DFT results

We ran r2SCAN shifted to the HSE06 gap on O3 Ra1 Zr1 (Pm-3m, cubic) and found that its E_onset (direct absorption, α = 10/μm) is 5.36 eV, its absorption coefficient at 589 nm from direct transitions is 0.00 per μm and its theoretical maximum power conversion efficiency of a 0.5 μm thick solar cell from direct absorption is 0.0 %. When Ge1 O6 Sr2 Ti1 (Fm-3m, cubic) is calculated with r2SCAN shifted to the HSE06 gap, the E_onset (direct absorption, α = 10/μm) is 5.01 eV, the absorption coefficient at 589 nm from direct transitions is 0.00 per μm and the theoretical maximum power conversion efficiency of a 0.5 μm thick solar cell from direct absorption is 0.0 %. When Fe1 La2 Ra1 S5 (I4/mcm, tetragonal) is calculated with r2SCAN shifted to the HSE06 gap, the E_onset (direct absorption, α = 10/μm) is 1.58 eV and the theoretical maximum power conversion efficiency of a 0.5 μm thick solar cell from direct absorption is 27.3 %. We ran r2SCAN+rVV10 shifted to the HSE06 gap on Br2 O1 Os1 (Immm, orthorhombic) and found that its E_onset (direct absorption, α = 10/μm) is 1.84 eV and its theoretical maximum power conversion efficiency of a 0.5 μm thick solar cell from direct absorption is 26.0 %. When Br6 Cs2 K1 V1 (Fm-3m, cubic) is calculated with r2SCAN+U+rVV10 shifted to the HSE06 gap, the E_onset (direct absorption, α = 10/μm) is 4.78 eV, the absorption coefficient at 589 nm from direct transitions is 0.00 per μm and the theoretical maximum power conversion efficiency of a 0.5 μm thick solar cell from direct absorption is 3.9 %. When Cl8 Fe1 Li6 (I4/mmm, tetragonal) is calculated with r2SCAN+U shifted to the HSE06 gap, the E_onset (direct absorption, α = 10/μm) is 6.07 eV, the absorption coefficient at 589 nm from direct transitions is 0.00 per μm and the theoretical maximum power conversion efficiency of a 0.5 μm thick solar cell from direct absorption is 0.0 %. When Fr2ErAgBr6 (Fm-3m) is calculated with r2SCAN+rVV10 shifted to the HSE06 gap, the E_onset (direct absorption, α = 10/μm) is 5.11 eV, the absorption coefficient at 589 nm from direct transitions is 0.00 per μm and the theoretical maximum power conversion efficiency of a 0.5 μm thick solar cell from direct absorption is 0.0 %. When Cs2NaIrF6 (Fm-3m) is calculated with r2SCAN shifted to the HSE06 gap, the E_onset (direct absorption, α = 10/μm) is 8.51 eV, the absorption coefficient at 589 nm from direct transitions is 0.00 per μm and the theoretical maximum power conversion efficiency of a 0.5 μm thick solar cell from direct absorption is 0.0 %. When Fr2RbLuF6 (Fm-3m) is calculated with r2SCAN shifted to the HSE06 gap, the E_onset (direct absorption, α = 10/μm) is 10.01 eV, the absorption coefficient at 589 nm from direct transitions is 0.00 per μm and the theoretical maximum power conversion efficiency of a 0.5 μm thick solar cell from direct absorption is 0.0 %. When Ag5 F8 Pd1 (I-4, tetragonal) is calculated with r2SCAN shifted to the HSE06 gap, the E_onset (direct absorption, α = 10/μm) is 1.22 eV, the absorption coefficient at 589 nm from direct transitions is 40 per μm and the theoretical maximum power conversion efficiency of a 0.5 μm thick solar cell from direct absorption is 26.8 %. We ran r2SCAN+rVV10 shifted to the HSE06 gap on F1 K3 Te1 (Pm-3m, cubic) and found that its E_onset (direct absorption, α = 10/μm) is 4.11 eV, its absorption coefficient at 589 nm from direct transitions is 0.00 per μm and its theoretical maximum power conversion efficiency of a 0.5 μm thick solar cell from direct absorption is 1.2 %. When Ag3 Ba1 F12 Na4 (Im-3, cubic) is calculated with r2SCAN shifted to the HSE06 gap, the E_onset (direct absorption, α = 10/μm) is 5.12 eV, the absorption coefficient at 589 nm from direct transitions is 0.00 per μm and the theoretical maximum power conversion efficiency of a 0.5 μm thick solar cell from direct absorption is 0.0 %. We ran r2SCAN shifted to the HSE06 gap on double perovskite Cs2AgInF6 and found that its E_onset (direct absorption, α = 10/μm) is 6.82 eV, its absorption coefficient at 589 nm from direct transitions is 0.00 per μm and its theoretical maximum power conversion efficiency of a 0.5 μm thick solar cell from direct absorption is 0.0 %. We ran r2SCAN shifted to the HSE06 gap on pyrochlore samarium dititanate and found that its E_onset (direct absorption, α = 10/μm) is 4.73 eV, its absorption coefficient at 589 nm from direct transitions is 0.00 per μm and its theoretical maximum power conversion efficiency of a 0.5 μm thick solar cell from direct absorption is 0.0 %. We ran r2SCAN+rVV10 shifted to the HSE06 gap on Cs2TlIrCl6 (Fm-3m) and found that its E_onset (direct absorption, α = 10/μm) is 4.08 eV, its absorption coefficient at 589 nm from direct transitions is 0.00 per μm and its theoretical maximum power conversion efficiency of a 0.5 μm thick solar cell from direct absorption is 1.7 %. When C30H12F6N2O2S4 (P-1) is calculated with r2SCAN+rVV10 shifted to the HSE06 gap, the E_onset (direct absorption, α = 10/μm) is 2.09 eV and the theoretical maximum power conversion efficiency of a 0.5 μm thick solar cell from direct absorption is 11.0 %. We ran r2SCAN shifted to the HSE06 gap on Ca1 Gd2 O4 (Fd-3m, cubic) and found that its E_onset (direct absorption, α = 10/μm) is 5.81 eV, its absorption coefficient at 589 nm from direct transitions is 0.00 per μm and its theoretical maximum power conversion efficiency of a 0.5 μm thick solar cell from direct absorption is 0.0 %. We ran r2SCAN+rVV10 shifted to the HSE06 gap on Cl6 Cs2 Li1 Tl1 (Fm-3m, cubic) and found that its E_onset (direct absorption, α = 10/μm) is 3.79 eV, its absorption coefficient at 589 nm from direct transitions is 0.00 per μm and its theoretical maximum power conversion efficiency of a 0.5 μm thick solar cell from direct absorption is 2.7 %. When octachlorotrisilane (F-43c, cubic) is calculated with r2SCAN+rVV10 shifted to the HSE06 gap, the E_onset (direct absorption, α = 10/μm) is 5.90 eV, the absorption coefficient at 589 nm from direct transitions is 0.00 per μm and the theoretical maximum power conversion efficiency of a 0.5 μm thick solar cell from direct absorption is 0.0 %. We ran r2SCAN+rVV10 shifted to the HSE06 gap on Ba2 Te3 (P-1, triclinic) and found that its E_onset (direct absorption, α = 10/μm) is 1.98 eV and its theoretical maximum power conversion efficiency of a 0.5 μm thick solar cell from direct absorption is 24.5 %. We ran r2SCAN+U+rVV10 shifted to the HSE06 gap on Cs2GaTiCl6 (Immm) and found that its E_onset (direct absorption, α = 10/μm) is 4.03 eV, its absorption coefficient at 589 nm from direct transitions is 0.00 per μm and its theoretical maximum power conversion efficiency of a 0.5 μm thick solar cell from direct absorption is 3.5 %. We ran r2SCAN shifted to the HSE06 gap on Ca1 H6 Ir1 Na1 (F-43m, cubic) and found that its E_onset (direct absorption, α = 10/μm) is 5.83 eV, its absorption coefficient at 589 nm from direct transitions is 0.00 per μm and its theoretical maximum power conversion efficiency of a 0.5 μm thick solar cell from direct absorption is 0.0 %. We ran r2SCAN+rVV10 shifted to the HSE06 gap on Cl8 Cu2 Na1 Pa1 (P-1, triclinic) and found that its E_onset (direct absorption, α = 10/μm) is 1.95 eV and its theoretical maximum power conversion efficiency of a 0.5 μm thick solar cell from direct absorption is 20.6 %. When Fr2NaHoBr6 (Fm-3m) is calculated with r2SCAN+rVV10 shifted to the HSE06 gap, the E_onset (direct absorption, α = 10/μm) is 5.90 eV, the absorption coefficient at 589 nm from direct transitions is 0.00 per μm and the theoretical maximum power conversion efficiency of a 0.5 μm thick solar cell from direct absorption is 0.0 %.